Simulation summary

## In3Al2AsSb4 (R3m), -1.5% biaxial strain in the (0001) plane, other dimensions held
r²SCAN results
mean nearest-neighbor separation: 2.660 Å
shortest bond length from In to its first coordination sphere: 2.673 Å
maximum first-shell bond length around indium: 2.813 Å

## InAlPAs (Pmm2), -1.5% uniaxial strain along [001]
PET-MAD-S 1.6 (machine-learned potential) results
remark: without LO-TO splitting
maximum zone-center phonon frequency (no LO-TO splitting): 416 1/cm

## Ca-Cu-In compound CaCu₂In (P4/mmm)
LDA results
volume per atom: 17.7 Å³ per atom

## niobium tungsten ruthenium silicide NbWRu₆Si₄ (I4/mmm), under uniaxial strain of -0.5% in the [001] direction
HISS results
average DOS within approximately ±0.4 eV of the Fermi level: 0.324 states/eV per atom

## strontium barium titanium nitride SrBaTi₂N₄ (P4mm)
SevenNet-l3i5 (machine-learned potential) results
compression modulus: 102 GPa

## Sr-Mg compound Sr₅Mg (P4/mmm)
LDA results
remark: doubtful: it includes the strain energy of another functional's geometry
E_form: 0.02 eV/atom

## Mg-Hf-Zn compound MgHfZn₆ (P4/mmm)
PET-OMat-S (machine-learned potential) results
c44: 52.98 GPa
ν (Hill average): 0.264
longitudinal wave velocity of the polycrystalline aggregate: 4.192 km s⁻¹
polycrystalline transverse sound velocity: 2.375 km s⁻¹
Debye temperature derived from elastic moduli: 309.2 K

## BaCaMg (I4mm)
r2SCAN+SOC results
calculated bandgap energy: 0.00 eV